First-principles data

| crystal | space group | case | functional | remark | result |
|---|---|---|---|---|---|
| molybdenum disilicide | I4/mmm, tetragonal | random vacancies on the Mo sublattice, c = 3.2/100 per lattice site, or 10% relative to Mo sites only | PBEsol | - | closest Mo···Mo contact 3.13 angstrom; shortest Mo–Si distance 2.54 angstrom; closest Si···Si contact 2.44 angstrom |
| Al<sub>5</sub>Mo in amorphous form | - | prepared by the melt-quenching technique | PBEsol | a learned potential made the glass | smallest distance between two molybdenum atoms 2.59 angstrom; minimum Mo–Al interatomic distance 2.45 angstrom; smallest distance between two aluminum atoms 2.50 angstrom |